{"compound": "Rh2RuCo", "space_group": "P4/mmm", "method": "r2SCAN", "interband imaginary permittivity ε″ at 0.5 eV": 131, "interband imaginary permittivity ε″ at 0.75 eV": 122, "interband imaginary permittivity ε″ at 1 eV": 94, "interband imaginary permittivity ε″ at 1.25 eV": 74, "interband imaginary permittivity ε″ at 1.5 eV": 56, "interband imaginary permittivity ε″ at 2 eV": 35}